[optB86b-vdW] BI3 (P63/m), at 8 GPa: hole mass (harmonic mean over directions) = 0.517 m_e
[DFT-PBEsol] CdAl₄Sb₄Se (R3m), +2.4% uniaxial deformation along [112̄0]: hole mass (harmonic mean over directions) = 0.181 m_e, energy relative to the unstrained cell = 3.498 meV/atom, uniaxial stress, positive in tension = 1.616 GPa
[MS2] WMo₃S₂Te₆ (Imm2), (010) plane strained biaxially by +0.5% (remark: doubtful): hole mass (harmonic mean over directions) = 1.445 m_e
[DFT-HSE06] rock-salt zinc monoxide, -0.5% uniaxial deformation along [111] (remark: doubtful): hole mass (harmonic mean over directions) = 0.739 m_e; vs measured: unstrained ZnO (wurtzite, P63mc): hole mass = 0.59 m_e